DFT results

La2Ir2Ga3Sb3 (Cm), +1% biaxial strain in the (001) plane by PBE -> density of states within about 0.2 eV of the Fermi level 0.352 states/eV per atom, energy relative to the unstrained cell 1.608 meV/atom, mean in-plane stress, positive in tension 1.218 GPa
Hf2CoNi3Si4 (No. 21), +1.5% equibiaxial strain in (001) by rSCAN -> density of states within about 0.2 eV of the Fermi level 0.432 states/eV per atom, spin polarisation near the Fermi level 7.02 %, largest spin moment on one atom 1.122 μB
indium monosulfide (No. 216) by SCAN -> density of states within about 0.2 eV of the Fermi level 0.567 states/eV per atom, mean Fermi velocity 4.751 10⁵ m/s
MnFePd6 (Fm-3m), +3% biaxial strain in the (001) plane by PBE -> density of states within about 0.2 eV of the Fermi level 0.764 states/eV per atom, largest spin moment on one atom 3.787 μB
PtZnAl2 (No. 164) by SCAN -> density of states within about 0.2 eV of the Fermi level 0.422 states/eV per atom, mean Fermi velocity 8.688 10⁵ m/s
MoRu9 (No. 187) by PBEsol -> density of states within about 0.2 eV of the Fermi level 0.842 states/eV per atom
CdSn2ZnO4 (Pmm2) by PBE+D3(BJ) -> density of states within about 0.2 eV of the Fermi level 0.109 states/eV per atom
Cu3ZnO4 (No. 65) by PBE -> density of states within about 0.2 eV of the Fermi level 0.864 states/eV per atom, largest spin moment on one atom 0.000 μB
CdI2-type titanium ditelluride by rev-vdW-DF2 -> density of states within about 0.2 eV of the Fermi level 0.486 states/eV per atom, mean Fermi velocity 4.204 10⁵ m/s
VFeO3 (No. 146) by revPBE -> density of states within about 0.2 eV of the Fermi level 0.892 states/eV per atom, largest spin moment on one atom 3.615 μB
NiPd2In (F-43m), at 6 GPa by LDA -> density of states within about 0.2 eV of the Fermi level 0.503 states/eV per atom, mean Fermi velocity 5.302 10⁵ m/s
TiMoRu3Co3 (P-4m2) by revTPSS -> density of states within about 0.2 eV of the Fermi level 1.000 states/eV per atom
anti-CdI2-type tantalum hemicarbide, -2% equibiaxial strain in (0001) by LAK -> density of states within about 0.2 eV of the Fermi level 0.205 states/eV per atom, mean Fermi velocity 5.272 10⁵ m/s
Ta2Nb2MoC5 (No. 166) by PBE -> density of states within about 0.2 eV of the Fermi level 0.400 states/eV per atom
BiNiO3 (R3c), +1.6% biaxial strain in the (0001) plane by revPBE -> density of states within about 0.2 eV of the Fermi level 0.553 states/eV per atom, energy relative to the unstrained cell 5.065 meV/atom, mean in-plane stress, positive in tension 4.111 GPa
CaCu5-type GdCo5, -3% [0001] uniaxial strain by PBE -> density of states within about 0.2 eV of the Fermi level 1.696 states/eV per atom, spin polarisation near the Fermi level -78.21 %, largest spin moment on one atom 6.636 μB, energy relative to the unstrained cell 6.773 meV/atom, uniaxial stress, positive in tension -4.797 GPa